Simulation summary

hexagonal CaBi (P6₃/mmc), (101̄0) facet, thickness t = 12.6 Å
functional: DFT-PBEsol
remark: doubtful
density of states within about 0.2 eV of the Fermi level: 0.338 states/eV per atom

monoclinic Pd₄Au₃Sn₂ (C2/m), (001) facet, thickness t = 8.4 Å
functional: optPBE-vdW
density of states within about 0.2 eV of the Fermi level: 0.468 states/eV per atom

triclinic Pt₇Cu₄ (P1̄), (010) facet, thickness t = 4.6 Å
functional: DFT-PBEsol
density of states within about 0.2 eV of the Fermi level: 1.237 states/eV per atom

hexagonal NbMoN₂ (P6₃/mmc)
functional: DFT-PBEsol
density of states within about 0.2 eV of the Fermi level: 0.283 states/eV per atom